Calculated properties

We ran PBEsol ΔSCF on r2SCAN+rVV10 geometries on a Ge atom (in GeH; bonded to H, and to 3 Pd of the surface) of reacted GeH4 (split into GeH (on Pd) and 3 × H (on Pd)) on adsorbate-free Pd (111) facet (coverage = 0.95/nm2) (remark: its lab check passed, but had no case like this; a 3p hole stands in for the 3d one; other products may be lower) and found that its Ge 3d5/2 BE (vs. E<sub>F</sub>, one-point calibration to experiment) is 29.29 eV.
We ran PBEsol ΔSCF on r2SCAN+rVV10 geometries on a surface Ge atom (bonded to 2 Si and Ge, and to C of the adsorbate; 1.9 Å below the adsorbate-free surface's top heavy atom) beside reacted ZnEt2 (split into C2H5ClZn (with Cl from the slab, on Cl) and C2H5 (on Ge)) on Si<sub>0.5</sub>Ge<sub>0.5</sub>(100)-2×1 with 1 ML of Cl (one on every dimer atom) (coverage = 0.82/nm2) (remark: its lab check passed, but had no case like this; one random arrangement of the alloy; a 3p hole stands in for the 3d one; other products may be lower) and found that its Ge 3d5/2 BE (vs. E<sub>vac</sub> of the adsorbate-free surface, one-point calibration to experiment) is 34.95 eV and its binding energy offset of the germanium 3d5/2 photoemission peak from the substrate's own peak is -0.01 eV.
When a Ge atom (bonded to 4 Cl, and to 2 O of the surface) of intact adsorbed GeCl4 on amorphous HfO<sub>2</sub> with a surface OH density of 6.7 nm⁻² (coverage = 0.84/nm2) is calculated with HSE06 ΔSCF on r2SCAN+rVV10 geometries (remark: its lab check passed, but had no case like this; one small patch, and a learned potential made the glass; a 3p hole stands in for the 3d one; at best metastable, as a reacted form is lower), the Ge 3d5/2 BE (vs. E<sub>vac</sub> of the adsorbate-free surface, one-point calibration to experiment) is 36.68 eV.
We ran r2SCAN ΔSCF on r2SCAN+rVV10 geometries on a surface Ge atom (bonded to 3 Ge, and to O of the adsorbate; 0.7 Å below the adsorbate-free surface's top heavy atom) beside intact adsorbed AlMe2(OiPr) on bare Ge(100), with buckled dimers (p(2×2)) (coverage 0.78 per nm²) (remark: its lab check passed, but had no case like this; a 3p hole stands in for the 3d one) and found that its Ge 3d5/2 BE (vs. E<sub>vac</sub> of the adsorbate-free surface, one-point calibration to experiment) is 34.17 eV, its binding energy offset of the germanium 3d5/2 photoemission peak from the substrate's own peak is 0.37 eV, its initial-state part of BE(Ge 3d5/2) − BE(substrate Ge 3d5/2) is 0.19 eV and its final-state contribution to the Ge 3d5/2 core-level shift relative to the substrate peak is 0.18 eV.